Calculated properties

formula, space group, method, remark, E_form [eV atom⁻¹]
Al2Pt2CoTi, Amm2, PET-OMat-S (machine-learned potential), -, -0.76
Mo2SeTe3, Imm2, r2SCAN+rVV10, doubtful: it includes the strain energy of another functional's geometry, -0.40
TaSiC2, R3m, LAK, doubtful: it includes the strain energy of another functional's geometry, 0.03
Cr2S3O10, P21/m, PBE+U, -, -1.85
AlGa3As4, Cm, GGA-PBE, doubtful: it includes the strain energy of another functional's geometry, -0.35
Ni5GdAs3, Cmcm, PBE+U, -, -0.53
antiperovskite InSc3N, Pm-3m, GGA-PBE, -, -1.13
Mg3Au, P-6m2, AM05, -, -0.18
WZrN2, P-6, DFT-LDA, doubtful: it includes the strain energy of another functional's geometry, -1.50
GaIn5NAs5, Cm, GGA-PBEsol, -, -0.09
Ga8PdNa, C2/m, DFT-LDA, doubtful: it includes the strain energy of another functional's geometry, -0.13
WAsI, P-6m2, MACE-MPA-0 (machine-learned potential), doubtful: it includes the strain energy of another functional's geometry, 0.36